Computed values

Task: estimate the DFT-PBE result for CdMg₄S₄Te (R3m) (+2% biaxial strain parallel to (0001)).
Answer: volume 26 Å³/atom

Task: estimate the DFT (r2SCAN) result for PbMg₃S₄ (R3m) (at p = 4 GPa).
Answer: volume 24 Å³/atom